Simulation summary

the second transition state in the aqueous cleavage of the Si-N bond of Si(OH)3-NHSi(OH)3 (a cluster model of silicon nitride) by F⁻ with NH4⁺, 3 further explicit waters, etchant at 1 mol/L, its parts already together, associative path; at this point: H transfer
functional: ωB97M-V/SMD//B3LYP-D4
Wiberg bond index of the Si–N bond to the leaving group: 0.51
IAO net charge q(Si) of the central atom: 1.88 e
leaving-nitrogen IAO charge: -1.09 e

amorphous GeS2, reaction S-S + NH3 → S-NH2 + H-S of one molecule with one S-S bond, mean over 3 typical bonds
functional: r²SCAN on r²SCAN+rVV10 geometries
remark: barely checked against measurements; a learned potential made the glass; probably about 0.2 eV too low, to judge by coupled cluster on molecules; many such bonds gave no path; at some sites it includes a lasting rearrangement of the glass
E_TS (vs. free gas + empty glass): 2.06 eV

gaseous ZrCl4(OMe2), name: tetrachloro(dimethyl ether)zirconium
functional: binary-encounter-Bethe (BEB) theory on G0W0 levels//ωB97X-D3(BJ)
remark: not checked against measurements
σ_ion (total, electron impact, 12 eV): 0.259 Å²
σ_ion (total, electron impact, 15 eV): 3.44 Å²
σ_ion (total, electron impact, 20 eV): 9.45 Å²
σ_ion (total, electron impact, 30 eV): 17.7 Å²
σ_ion (total, electron impact, 50 eV): 24.3 Å²
σ_ion (total, electron impact, 70 eV): 25.5 Å²

bare NiAl(110), ordered monolayer of the amine C12H27N (R-NH2 → RNH2*, R = dodecyl)
functional: r²SCAN+rVV10 on rev-vdW-DF2 geometries
remark: this kind of calculation missed its lab check
coverage Γ with the lowest energy per adsorbed molecule (3.46 or 4.33): 3.46 molecules/nm²

amorphous In-Zn oxide (In:Zn = 1:1), H atom (neighbours Zn at 1.68 Å (which has 3 O), Zn at 1.73 Å (3 O), In at 2.42 Å (5 O); nearest O at 2.99 and 3.04 Å) at an O vacancy holding one H (charge +1; as H on metal; the missing O was bonded to 1 In and 2 Zn; nearest metals Zn at 1.7 Å, Zn at 1.9 Å, In at 2.2 Å, Zn at 3.3 Å and Zn at 3.5 Å)
functional: HSE06 on r²SCAN geometries
remark: such values missed their lab check, which had only other elements; a learned potential made the glass
electric quadrupole coupling constant C_Q of the ²H nucleus: 0.059 MHz
quadrupolar asymmetry: 0.55

the aqueous cleavage of the Si-O bond of Si(OH)2F-OSi(OH)3 (a cluster model of SiO2) by water, 6 further explicit waters, in pure water, associative path
functional: LC-ωPBE-D3(BJ)/SMD//B3LYP-D4
remark: this method missed its lab check
Gibbs free energy barrier at 25 °C (largest rise from the reactants or any preceding minimum): 42.7 kJ/mol
per-bond log10 TST rate (rate in s⁻¹) in water alone at T = 25 °C: 5.3

amorphous gallium zinc oxide with an atomic Ga:Zn ratio of 1:2, O atom (neighbours Ga at 1.86 Å (which has 4 O), Ga at 1.94 Å (5 O), Zn at 2.10 Å (4 O)), quenched structure 6, no defects, broadening of 1 eV, energy axis shifted so the ZnO peak matches experiment
functional: r²SCAN with a full core hole
remark: such values missed their lab check; a learned potential made the glass
O K-edge XANES onset energy at σ = 0.25 Mb: 532.27 eV
center of mass of the O K-edge XAS spectrum between 528 and 548 eV: 538.37 eV
oxygen K-edge absorption peak energy (1st of 2 peaks): 534.0 eV
O K-edge XAS peak position (peak 2 of 2): 537.1 eV

wurtzite AlN [P63mc], Ni on Al's site, charge -2, spin 1/2, about Cs symmetry, nucleus: Ni with 4 N at 2.06 to 2.18 Å, part of the defect and with the most spin
functional: DFT-HSE06
remark: transition-metal guests' couplings missed their lab check; much of the isotropic part may be the PAW potential's error; the orbital term is left out, and may be large
principal component of A(⁶¹Ni) with the smallest absolute value: 81.0 MHz
intermediate-magnitude principal value of the ⁶¹Ni hyperfine tensor: -104 MHz
largest-magnitude eigenvalue of the nickel-61 hyperfine coupling tensor: 192 MHz
core-polarization contribution to the ⁶¹Ni isotropic hyperfine coupling constant: 90.6 MHz

the reaction Si3H8* → SiH3SiHSiH3* + H* on Si-terminated PtSi(011) (axes b < a < c) precovered with 15.8 Si per nm², 1.58 nm² cell
functional: harmonic transition-state theory on rev-vdW-DF2
remark: this method missed its lab check on clean surfaces' barriers; the surface itself rearranges; the layer rearranges into a lower form than its reference; an adsorbed state may be short-lived; the search may have missed a lower arrangement of the layer
log10 k_b (s⁻¹ per site, unit coverages) at 300 °C: -4.2

amorphous gallium zinc oxide with an atomic Ga:Zn ratio of 2:1, O atom (bonded to 3 Ga; 3.80 Å from the defect) at interstitial H (charge -1; as a hydroxyl; nearest metals Zn at 2.3 Å, Ga at 2.4 Å, Zn at 2.9 Å, Ga at 2.9 Å and Ga at 3.1 Å)
functional: HSE06 on r²SCAN geometries
remark: such values missed their lab check; a learned potential made the glass; metals trap two of the electrons; includes a lasting rearrangement of the glass
oxygen-17 quadrupolar coupling C_Q: 6.12 MHz

wurtzite ZnO [P6₃mc], substitutional vanadium impurity at the Zn site, energetically preferred configuration in each charge state
functional: DFT-HSE06
remark: not checked against measurements
V_rel (q = +3, E_F = VBM): 15.2 Å^3
relaxation volume ΔV_rel of the +3 charge state, Fermi energy at the conduction band edge: 23.0 Å^3
formation energy shift per percent of tensile biaxial (001) strain, q = +3, at E_F = E_V: -197 meV/%
rate of change of formation energy with axial tensile strain, stress applied along [100] only, charge +3, electron chemical potential at the valence band maximum: -55 meV/%

CdTe (F-43m) with P on 1.56% of the Te sites (2.3×10²⁰ cm⁻³), periodic array of neutral dopants, at the undoped r2SCAN+rVV10 lattice
functional: DFT-r2SCAN
remark: not checked against measurements
direction-averaged linear strain of the lattice at zero stress: -0.179 %
lattice strain Δa/a_0 normalised by the number of dopant atoms per unit volume: -7.91 Å^3
calculated strain-induced band-gap shift (dopant lattice strain only): 0.017 eV

wurtzite GaN, interstitial N paired with a substitutional Mn impurity at the Ga site, charge 0, spin 5/2, about C1 symmetry, nucleus: Ga with 4 N at 1.91 to 1.96 Å, 3.38 Å from the atom with the most spin
functional: DD-PBE0 on HSE06 geometries
remark: a state with opposed spins is lower; not HSE06's ground state; the isotropic part lacks core polarization
⁶⁹Ga isotropic hyperfine coupling: 35.7 MHz
⁶⁹Ga anisotropic hyperfine parameter b (A∥ = a + 2b): 4.73 MHz

reactant complex of the gas-phase abstraction Sc(Me-amd)3 + OH → Sc(CH3NC(CH3)NCH2)(Me-amd)2 + H2O, doublet; Me-amd: N,N'-dimethylacetamidinate
functional: r²SCAN-D4//ωB97X-D3(BJ)
remark: not checked against measurements
H − H(separated reactants) at 298 K: -160.5 kJ/mol

CH₂CNH/Pt(111)
functional: r²SCAN+rVV10//rev-vdW-DF2
remark: the same calculation in rev-vdW-DF2 missed its lab check
E_ad (negative = bound): -2.44 eV
ΔE_form with CH₄, NH₃ and H₂ gases as the energy reference: 2.33 eV

c-Si, Se on a lattice site paired with Au on a lattice site, charge +1, spin 1, about C3v symmetry, nucleus: Si with 4 Si at 2.35 to 2.36 Å, 7.71 Å from the atom with the most spin, mean of 6 alike
functional: PBEsol on HSE06 geometries
remark: the ground state is unsure; the isotropic part lacks core polarization
²⁹Si a_iso: -3.66 MHz
²⁹Si dipolar hyperfine coupling T (A∥ = a_iso + 2T): -1.18 MHz